Calculated properties

PrNi₂In in Pmma; r2SCAN; atomic volume: 18.6 Å³ per atom
IrB(112̄0) surface in P6̄m2, 7.5-Å-thick slab; optB86b-vdW; density of states within about 0.2 eV of the Fermi energy: 0.481 states/eV per atom